{"formula": "PdPt2Ca3Sr", "sg": "R3m", "xc": "DFT-r2SCAN", "theoretical E_gap [eV]": 0.00}
{"formula": "Cd2ZnTe3", "sg": "P1", "case": "neutral Cu interstitial, 36-atom cell, from the pure elements", "xc": "PET-OMAD-S (machine-learned potential)", "formation enthalpy [eV]": 1.18}
{"formula": "Al2BaTe4(100) slab", "sg": "P4/nbm", "case": "8.4 Å film", "xc": "HISS", "electron affinity χ [eV]": 3.17}
{"formula": "MnLaGe", "sg": "P4/nmm", "case": "In_Ge, 1 in 8", "xc": "DFT-r2SCAN", "DOS within ~0.4 eV of EF [states/eV per atom]": 0.601, "spin polarization near the Fermi level [%]": -35.15, "M_tot per cell [μB]": 30.82, "maximum spin magnetic moment on a single atom [μB]": 4.059}